DFT results

TPSS run on ZrY₃ [Pmm2, orthorhombic] finished: electronic DOS in a window of about ±0.2 eV centered on the Fermi energy = 1.706 states/eV per atom, ⟨v_F⟩ = 2.159 10⁵ m/s
HSE12s+SOC run on Mo3Pd [Pm-3n], on the lattice of Nb3Pd finished: electronic DOS in a window of about ±0.2 eV centered on the Fermi energy = 0.917 states/eV per atom
r2SCAN run on YLaAg₄ [F4̄3m, cubic] finished: V/N = 22.3 Å3/atom
sX-LDA run on LiYS2 [P-3m1] finished: m_e* = 0.56 m₀
PBEsol run on In₄B₂As₃Sb₃ [P3m1, trigonal] finished: electronic DOS in a window of about ±0.4 eV centered on the Fermi energy = 0.207 states/eV per atom, Hill shear modulus = 14.14 GPa, E_VRH = 38.99 GPa, C11 = 61.10 GPa, C12 = 47.84 GPa, C13 = 39.36 GPa
LDA run on AuF₂ [Cmce, orthorhombic] finished: electronic DOS in a window of about ±0.4 eV centered on the Fermi energy = 0.419 states/eV per atom
PET-OMAD-S (machine-learned potential) run on InBaGe [P3m1, trigonal] finished: V/N = 30.6 Å3/atom
r2SCAN run on AlIn₄NSb₄ [R3m, rhombohedral] finished: volumetric mass density = 5.433 g/cm³, average nearest-neighbor distance ⟨d_NN⟩ = 2.612 Å, a = 4.387 Å, c = 54.30 Å, mean N-site bond distance (CN = 4) = 2.455 Å
vdW-DF2 run on Cs2TiCl4Br2 [C2/m] (remark: doubtful) finished: hole eff. mass (directional harmonic avg.) = 2.759 m₀
AM05 run on GaAg₂SrGe [I4mm, tetragonal] finished: electronic DOS in a window of about ±0.2 eV centered on the Fermi energy = 0.395 states/eV per atom
vdW-DF2 run on YTi2N3 [P-3m1], on the lattice of YHf2N3 finished: electronic DOS in a window of about ±0.2 eV centered on the Fermi energy = 0.450 states/eV per atom
HSE06 run on ZnNiPtZr [I4̄m2, tetragonal] finished: softest optical mode frequency at q = 0 (negative if unstable) = 87.19 cm-1
PET-OMat-S (machine-learned potential) run on Ba2Sb [Fm-3m] finished: v_L (polycrystal) = 2.838 km/s, isotropic aggregate V_S = 1.550 km/s, Debye temperature Θ_D from the average sound velocity = 142.2 K
r2SCAN run on Ta3Ge5As [C2] finished: V/N = 16.1 Å3/atom
r2SCAN run on RuGaGe [F-43m] finished: theoretical band-gap energy = 0.00 eV
LDA run on In2GaP3 [Cmc21] (remark: doubtful: it includes the strain energy of another functional's geometry) finished: ΔE_f = -0.26 eV atom⁻¹